Calculated properties

Compound	System	Functional	Remark	Result
amorphous SiO₂ with 4.1 OH/nm²	reaction OH* + Si(OH)(OtBu)3 → C12H27O4Si* + H2O (Si(OH)(OtBu)3 = tris(tert-butoxy)(hydroxy)silane), 1.45 nm² surface unit cell	r2SCAN+rVV10	one patch of a glass that a learned potential made; the slab has a lower form	H–O separation at the saddle point for the bond that forms 1.34 Å; Si–O separation at the saddle point for the bond that forms 1.78 Å; dTS(O–H) of the bond cleaved in the reaction 1.12 Å; dTS(Si–O) of the bond cleaved in the reaction 1.85 Å; minimum possible magnitude of the transition state's imaginary frequency 803 1/cm
missing oxygen atom in amorphous In-Zn oxide with an In-to-Zn atomic ratio of 1:2	averaged over sites	r²SCAN	a learned potential made the glass; probably too shallow; leaves out levels buried in the valence band, so may be too shallow; some of its traps are shallow in r2SCAN, and may ionise in a larger cell	Ed − EC (filled KS defect level), q = 0 -0.41 eV
oxygen vacancy with 2 incorporated fluorine atoms near the interface of amorphous HfO₂ on amorphous In₃GaZn₂O₈	z = 0.0 Å into amorphous HfO₂, with z = 0 at interface 2	HSE06	one site in one model; shallow levels aren't counted	stable charge state at the a-In₃GaZn₂O₈ VBM 2 e; q(EF = E_CBM), a-In₃GaZn₂O₈ 0.00 e
AlN (wurtzite), Li content 16.7% and P content 16.7% of cation sites	fully relaxed, single Al₃₂Li₈P₈N₄₈ SQS	HSE06	not checked against measurements	unit-cell edge length a 3.094 Å; c-axis lattice constant 4.917 Å
AlMe2Cl adsorbed on bare rutile SnO2(110)	coverage 0.78 per nm², reacted: split into AlCH3Cl (on O) and CH3 (on O), 1 Al-C bond opened	rev-vdW-DF2//r2SCAN+rVV10	not checked against measurements; electrons probably enter the slab's conduction band, so it's sensitive to the cell and method; depends on the slab's thickness; counts from the monomer, though the vapour can be largely dimers; other products may be lower	adsorption energy of the reacted state relative to the gas-phase molecule (negative if exothermic) -4.42 eV
near-interface regular oxygen atom, a-HfO₂ on a-In₂O₃	4.2 Å into the amorphous In2O3 from interface 2, total charge +1, reaction: O-H → H on another O, sought towards the channel's middle	r2SCAN + transition-state theory with a kT/h prefactor	one path at one site in one model; an end point may not be fully relaxed; may include a change elsewhere in the stack; the reactants have a lower arrangement; not checked against measurements	lg(kf/s⁻¹), ZPE-corrected, at 125 °C 8.3; lg(kf/s⁻¹), ZPE-corrected, at 400 °C 10.4
clean Si₀.₅Ge₀.₅(001)-(2×1), coherently strained to the Si lattice constant (−2.0%)	reaction SiH3CH3(g) → SiH2CH3* + H* (dissociative adsorption) at the two atoms of one dimer (bare Ge and bare Ge), surface cell area 2.36 nm²	HSE06-D3(BJ)//r2SCAN+rVV10	not checked against measurements; one random arrangement of the alloy	ΔE_ads before reaction (negative if bound) -0.64 eV; ΔE_rxn from the separated reactants to the product -1.70 eV
sinoite (Si₂N₂O)	complex of a substitutional C impurity at the N site and an interstitial H atom (C_N–Hᵢ), charge -1, spin 1/2, about C1 symmetry, nucleus: N with 3 Si at 1.68 to 1.74 Å, 2.27 Å from the atom with the most spin	HSE06	this charge is never the stable one	p contribution to the site's PAW-sphere spin magnetisation 0.018 electrons